* Pb4C3Ge (P3m1), (11-20) surface plane, thickness t = 9.8 Å: PET-MAD-S 1.6 (machine-learned potential) surface energy 0.66 J/m²